Calculations on SnHgNa2S2Te2 (Fmm2) (uniaxial strain ∥ [001]: +1.5%, transverse dimensions constant) with HSE06 hybrid DFT yield an average distance from each atom to its closest neighbor of 2.621 Å, a minimum distance from Na to its nearest neighbors of 2.755 Å and a largest Na–ligand distance in the first coordination shell of 2.755 Å.
Calculations on BaAlO3 (barium aluminum oxide) (Pm-3m) (at the lattice parameters of BaInO3) with r2SCAN meta-GGA yield an average distance from each atom to its closest neighbor of 2.287 Å and an average distance from the Al site to its 6 nearest neighbors of 2.112 Å.
With r2SCAN meta-GGA, we obtain for the W-Mo-Rh compound W2MoRh (R-3m) (at the lattice parameters of W2MoCo) an average distance from each atom to its closest neighbor of 2.721 Å and an average distance from the Rh site to its 12 nearest neighbors of 2.722 Å.
With DFT (PBEsol), we obtain for KLaTi2O6 (potassium lanthanum titanium oxide) (Amm2) (at the lattice parameters of KLaHf2O6) an average distance from each atom to its closest neighbor of 2.042 Å and an average distance from the Ti site to its 6 nearest neighbors of 2.064 Å.
Calculations on the Co-Ni-Sn compound Co2NiSn (P4/mmm) (at the lattice parameters of Pd2NiSn) with DFT (PBEsol) yield an average distance from each atom to its closest neighbor of 2.747 Å and an average distance from the Co site to its 12 nearest neighbors of 2.749 Å.
With r2SCAN meta-GGA, we obtain for ordered Sn0.1875Ge0.75Si0.0625 (R3m) (+1.6% biaxial strain in (0001), no Poisson relaxation) an average distance from each atom to its closest neighbor of 2.508 Å, a minimum distance from Si to its nearest neighbors of 2.412 Å and a largest Si–ligand distance in the first coordination shell of 2.588 Å.
Calculations on ordered Cd0.25Hg0.25Zn0.5S (I-42m) (uniaxial strain ∥ [001]: +2%, transverse dimensions constant) with HSE06 hybrid DFT yield an average distance from each atom to its closest neighbor of 2.428 Å, a minimum distance from S to its nearest neighbors of 2.385 Å and a largest S–ligand distance in the first coordination shell of 2.567 Å.
With r2SCAN meta-GGA, we obtain for BaAl2TiO6 (barium aluminum titanium oxide) (P4/mmm) (at the lattice parameters of BaAl2HfO6) an average distance from each atom to its closest neighbor of 1.987 Å and an average distance from the Ti site to its 12 nearest neighbors of 2.502 Å.
Calculations on Co6SiSb (P4/mmm) (-2.25% uniaxial strain along [001], other dimensions held) with DFT (PBEsol) yield an average distance from each atom to its closest neighbor of 2.413 Å, a minimum distance from Si to its nearest neighbors of 2.380 Å and a largest Si–ligand distance in the first coordination shell of 2.514 Å.
With r2SCAN meta-GGA, we obtain for La4As2SbBi (P2/m) (uniaxial strain ∥ [100]: +2.4%, transverse dimensions constant) an average distance from each atom to its closest neighbor of 3.177 Å, a minimum distance from As to its nearest neighbors of 3.132 Å and a largest As–ligand distance in the first coordination shell of 3.198 Å.
Calculations on Ag2ZnO4 (silver zinc oxide) (Fd-3m) (at the lattice parameters of Cu2ZnO4) with r2SCAN meta-GGA yield an average distance from each atom to its closest neighbor of 1.884 Å and an average distance from the Ag site to its 6 nearest neighbors of 2.059 Å.
Calculations on CsCdTlP2 (cesium cadmium thallium phosphide) (C2/m) (at the lattice parameters of CsCdInP2) with r2SCAN meta-GGA yield an average distance from each atom to its closest neighbor of 2.784 Å and an average distance from the Tl site to its 6 nearest neighbors of 2.989 Å.